DFT results

- Mn4WTi in F-43m, no. 216, Zr substituting for Ti (Zr_Ti), on 1 of 4 sublattice sites: BLYP (remark: doubtful: it includes the strain energy of another functional's geometry) energy of substitution 0.46 eV
- YVO4 in I41/amd, Br substituting for O, 1 in 24: DFT-HSE06 (remark: doubtful: it includes the strain energy of another functional's geometry) energy of substitution 4.17 eV
- NbFeRh6 in P4/mmm, Mn substituting for Fe, 1 in 4: r²SCAN+rVV10 (remark: doubtful: it includes the strain energy of another functional's geometry) energy of substitution -0.54 eV
- Nb5Ba2O9 in P4/mmm, no. 123, La substituting for Ba (La_Ba), on 1 of 4 sublattice sites: SOGGA energy of substitution 0.48 eV
- Ti3Pt in Pm-3n, Au substituting for Pt, 1 in 8: DFT-HSE06 energy of substitution 1.35 eV
- ordered Nb2CSi0.5Ge0.5 in P-6m2, no. 187, P substituting for C (P_C), on 1 of 8 sublattice sites: DFT-PBEsol energy of substitution 0.77 eV
- Pd2NpSi2 in I4/mmm, no. 139, Sb substituting for Si (Sb_Si), on 1 of 10 sublattice sites: PET-OMat-S (machine-learned potential) (remark: not the ground state) energy of substitution 0.94 eV
- Rb2Cu2TiS4 in P42/mcm, Zn substituting for Cu, 1 in 8: MACE-MPA-0 (machine-learned potential) energy of substitution -0.11 eV
- NiZnYGe2 in I-4m2, no. 119, La substituting for Y (La_Y), on 1 of 5 sublattice sites: DFT-r2SCAN energy of substitution -0.10 eV
- Co3MoSi4 in R3, no. 146, Ga substituting for Si (Ga_Si) (next to 6 Co, 1 Mo and 6 Si), on 1 of 16 sublattice sites: DFT-PBEsol energy of substitution 0.73 eV
- Ga2BAs2Sb in Cm, substitutional Zn on the B site, sublattice concentration 1/5: DFT-PBEsol energy of substitution -0.26 eV
- HfGeO4 in P-421m, Ga substituting for Ge, 1 in 4: rev-vdW-DF2 (remark: doubtful: it includes the strain energy of another functional's geometry) energy of substitution 0.70 eV
- In3AlP2As2 in Amm2, Ga substituting for In (site 2 of 2), 1 in 12: DFT-r2SCAN energy of substitution -0.24 eV
- PdRb2F5 in P4/mmm, no. 123, O substituting for F (O_F) (6-fold site), on 1 of 20 sublattice sites: DFT-r2SCAN energy of substitution 2.26 eV
- GaZn2LiSe4 in I-42m, no. 121, Al substituting for Ga (Al_Ga), on 1 of 4 sublattice sites: DFT-r2SCAN energy of substitution -0.81 eV
- InGa5Sb6 in R3, Se substituting for Sb (site 4 of 4), 1 in 24: r²SCAN+SOC (remark: doubtful: it includes the strain energy of another functional's geometry) energy of substitution 0.19 eV
- Sc2AsS in R-3m, La substituting for Sc, 1 in 14: DFT-r2SCAN energy of substitution 0.20 eV
- Na2SrSnCl6 in R3, Ca substituting for Na (site 1 of 2), 1 in 8: r²SCAN+rVV10 energy of substitution -0.12 eV
- Mg4LaY in F-43m, Li substituting for Mg, 1 in 32: DFT-PBEsol energy of substitution 0.24 eV
- Re3TaS4Te4 in R3m, no. 160, vanadium substituting for Ta, on 1 of 4 sublattice sites: DFT-PBEsol energy of substitution -0.08 eV
- TeSe2, Ga substituting for Te (Ga_Te) in a sheet, on 1 of 16 sublattice sites: r²SCAN+D3(BJ)-ATM energy of substitution -1.00 eV
- trigonal GeSb4Te7, W substituting for Sb (W_Sb) (site 2 of 2), on 1 of 16 sublattice sites: rVV10 energy of substitution 2.02 eV
- RuTa2 in P-3m1, no. 164, Au substituting for Ru (Au_Ru), on 1 of 12 sublattice sites: DFT-PBEsol energy of substitution 1.56 eV
- MgCdSi2P4 in I-4, Hg substituting for Cd, 1 in 4: DFT-r2SCAN energy of substitution 0.66 eV